{"formula": "h-boron nitride", "case": "complex of C incorporated on the N sublattice and a B-on-N antisite (C_N–B_N), at the measured lattice, charge 0, spin 1/2, about C1 symmetry, nucleus: B with 2 N at 1.45 to 1.48 Å and 1 C at 1.61 Å, 3.36 Å from the atom with the most spin", "xc": "PBEsol on HSE06 geometries", "a_iso(¹¹B) [MHz]": 27.0, "¹¹B anisotropic hyperfine constant b (A∥ = a + 2b) [MHz]": 3.43, "¹¹B quadrupolar coupling constant CQ [MHz]": 3.22, "atomic spin population (Voronoi partitioning) [electrons]": 0.039}